Computed values

Measurements on unstrained AlN (P63mc) find a refractive index of 2.11 (at 1550 nm, 300 K). According to HSE06+BSE, wurtzite AlN [P63mc] (+1.12% shear strain between [0001] and [11-20]) has a refractive index n at 589 nm with electron-hole interaction of 2.210.